DFT results

r2SCAN+rVV10 predicts that RbCa2Cl5 (C2/m) has a bulk modulus B of 10 GPa.
r2SCAN predicts that Hg5Ga16Ge3As24 (Pmm2) has a bulk modulus B of 67 GPa.
HSE06 predicts that LiMgCd3Zn3InS9 (Pm) has a calculated smallest direct band-gap energy E_g,dir of 2.58 eV and a calculated E_g (with SOC) of 2.57 eV.
DD-r2SCANH with spin-orbit coupling gives InNbO4 (P2/c) an excess of the smallest direct bandgap over the fundamental bandgap at the DD-r2SCANH level of 0.13 eV.